Computed values

With r²SCAN+rVV10, we obtain for the reaction AsH2* → AsH* + H* (decomposition of an adsorbed fragment; the group's H moves to a surface Ge atom that is bonded to its site, and its As atom bonds to a surface Ge atom that is bonded to its site) at neighbouring atoms of two dimers in one row (Ge-AsH2 and Ge-H) on otherwise clean Ge(001)-(2×1) surface (2.56 nm² cell) an interatomic distance of the newly created H-Ge bond in the reaction product of 1.55 Å and an interatomic distance of the newly created As-Ge bond in the reaction product of 2.48 Å.